m-ZrO2(-111) hydroxylated with 4.5 bridging OH nm⁻², HfCl4 adsorbed on a full inhibitor layer of ethanol (bound by EtOH + OH* → C2H5O* + H2O; 4.5 per nm²), surface cell area 1.33 nm², p = 10 Pa; transition-state theory on rev-vdW-DF2//r2SCAN+rVV10 (remark: not checked against measurements; with estimated vibrations); log10 θ_eq of the intact molecule at 250 °C, neglecting reactions -10.1